First-principles data

[N12] stannite SnHgCu₂Se₄ in I4̄2m, +1.5% uniaxial deformation along [110] (remark: without LO-TO splitting): highest zone-center phonon frequency = 224 cm⁻¹
[r2SCAN+D3(BJ)-ATM] ScBi₂O₄F in C2/m, constrained to the Bi₂TlO₄F lattice: mean electronic relative permittivity = 5.450, long-wavelength refractive index (mean over directions) = 2.334
[HSE] CaHOF in R3m, biaxial ε_∥ = +1.6%, (0001) plane (remark: without LO-TO splitting): highest zone-center phonon frequency = 3721 cm⁻¹
[r²SCAN] Ti3Mo3Al2 in Pmm2: volume = 15.7 Å³ per atom